PBEsol gives HfCuGeSi [P4/nmm] an enthalpy of formation of -0.51 eV atom⁻¹.
vdW-DF-cx gives In2Ga4AlP7 [R3m] (remark: doubtful: it includes the strain energy of another functional's geometry) an enthalpy of formation of -0.33 eV atom⁻¹.
vdW-DF-C09 gives CdMg3O4 [R-3m] (remark: doubtful: it includes the strain energy of another functional's geometry) an enthalpy of formation of -2.54 eV atom⁻¹.
WC predicts that CuAlSnSe4 [Imma] has an enthalpy of formation of -0.51 eV atom⁻¹.
HSE06 gives AlLiSe2 [R3m, no. 160] (remark: doubtful: it includes the strain energy of another functional's geometry) an enthalpy of formation of -1.11 eV atom⁻¹.
rVV10 gives Ga$_{5}$In$_{3}$N$_{7}$As [P3m1] an enthalpy of formation of -0.13 eV atom⁻¹.
r2SCAN predicts that wurtzite SnC [P63mc] has an enthalpy of formation of 0.69 eV atom⁻¹.
LDA predicts that CoAl [R-3m] has an enthalpy of formation of -0.25 eV atom⁻¹. When CoAl (ξ) is measured, the formation enthalpy is -110 kJ/mol.
r2SCAN gives Er2NO [R-3m] (remark: not the ground state) an enthalpy of formation of -2.97 eV atom⁻¹.
PET-MAD-S 1.6 (machine-learned potential) predicts that TiNb$_{4}$ [I4/m] has an enthalpy of formation of 0.01 eV atom⁻¹.
BLYP predicts that Zr$_{2}$PdNi$_{3}$In$_{2}$ [P-4m2] has an enthalpy of formation of -0.43 eV atom⁻¹.
HSE06 predicts that 2H-MoSSe [P6$_{3}$mc] (remark: doubtful: it includes the strain energy of another functional's geometry) has an enthalpy of formation of -0.51 eV atom⁻¹.